r2SCAN+rVV10 predicts that hexagonal LiVS$_{2}$ (lithium vanadium disulfide) in P6$_{3}$/mmc has a lowest optical vibration at Γ of 72 cm⁻¹. DFT-r2SCAN gives rhombohedral LaNdAl$_{2}$O$_{6}$ in R32 (temperature: 300) a lattice thermal conductivity in its best direction at 300 K by the Boltzmann equation in r2SCAN of 8.40 W/(m K), a mean lattice thermal conductivity with one isotope of each element at 300 K by the Boltzmann equation in r2SCAN of 6.96 W/(m K), a share of the heat-carrying phonons' scattering that is by four-phonon collisions at 300 K by the Boltzmann equation in r2SCAN of 12.2 %, a free path beyond which half of the heat is carried at 300 K by the Boltzmann equation in r2SCAN of 3.3 nm, a lattice thermal conductivity along a at 300 K by the Boltzmann equation in r2SCAN of 6.21 W/(m K) and a lattice thermal conductivity along b at 300 K by the Boltzmann equation in r2SCAN of 6.21 W/(m K). Boltzmann equation in r2SCAN+U gives tetragonal CmVO$_{4}$ in I4$_{1}$/a (remark: without scattering by spins) a ratio of the best direction's lattice thermal conductivity to the worst's at 300 K by the Boltzmann equation in r2SCAN+U of 1.25, a lattice thermal conductivity in its worst direction at 300 K by the Boltzmann equation in r2SCAN+U of 5.04 W/(m K) and a mean lattice thermal conductivity in r2SCAN+U at 300 K of 5.89 W/(m K). Slack's formula on r2SCAN+rVV10's elastic constants predicts that monoclinic TlGeTe$_{2}$ in P2$_{1}$/c has a lattice thermal conductivity at 300 K by Slack's formula of 0.2 W/(m K). HSE06+D3 predicts that tetragonal Cd$_{2}$AuGaTe$_{4}$ in I$\bar{4}$2m has a calculated least direct gap of 1.02 eV, a calculated band gap with spin-orbit coupling of 0.79 eV, a density of 6.72 g/cm³ and an energy above competing phases of 33 meV/atom. r2SCAN+rVV10 gives the (30-1) surface of C6Cl6 in P21/c a surface energy of 0.13 J/m². strained cells' levels (r2SCAN, without spin-orbit coupling) gives TiAuAl in F-43m (temperature: 300, bands: hse06, carriers: electrons, doping: 19) an electrons' deformation potential of 0.5 eV. PBEsol, for the best-conducting or the mean polarisation gives orthorhombic K$_{2}$AgAu$_{2}$ in Immm (wavelength: 633, thickness: 10) an energy of the lowest plasmon for the best-conducting or the mean polarisation of 6.43 eV.